First-principles data

r²SCAN+rVV10 gives a gain peak (mostly the symmetric N-H stretch of hydrogen-bonded NH2 bonded to Si) in the infrared difference spectrum (after less before, reacting groups only, field normal to the surface, 20 cm-1 line width) of the step N-H* + Hf(NEtMe)4 → N-Hf(NEtMe)3* + HNEtMe on α-cristobalite SiO2(101) slab bearing 4.9 NH2 per square nanometer of surface (1.6 nm² cell) (remark: not checked against measurements; one of several forms of this termination; the product may have lower forms) an IR intensity gain per cell, expressed as a single line of equal peak height of 63 km/mol.

r²SCAN+rVV10 gives a gain peak (mostly the symmetric Si-H stretch of SiH2 bonded to Cl and Ge) in the infrared difference spectrum (after less before, reacting groups only, field normal to the surface, 20 cm-1 line width) of the step SiH2Cl2(g) → SiH2Cl* + Cl* (at two bonded surface atoms (bare Ge and bare Ge)) on otherwise H-passivated (110) surface of Si (1.3 nm² cell) (remark: not checked against measurements; this method's intensities are noisy on Si and Ge, and weak ones by twofold or more; the product may have lower forms) an IR intensity gain per cell, expressed as a single line of equal peak height of 3.3 km/mol.